Computed values

1. ordered Cd0.8Zn0.2S (P6_3mc, no. 186): r²SCAN vertical energy gap from the conduction band edge to the next band up 0.59 eV, minimum splitting between the top two valence bands near the VBM 0.00 eV, lowest hole effective mass in any crystal direction 1.02 m_e, effective hole mass m_h* along the direction of largest mass 3.35 m_e, abs(E_v↑ − E_v↓) 0.00 eV, energy separation to the next band at the valence band maximum 0.00 eV
2. wurtz-stannite Cu2HgSiS4: r2SCAN+rVV10 vertical energy gap from the conduction band edge to the next band up 0.61 eV, minimum splitting between the top two valence bands near the VBM 0.02 eV, lowest hole effective mass in any crystal direction 0.59 m_e, effective hole mass m_h* along the direction of largest mass 2.22 m_e, abs(E_v↑ − E_v↓) 0.00 eV, energy separation to the next band at the valence band maximum 0.09 eV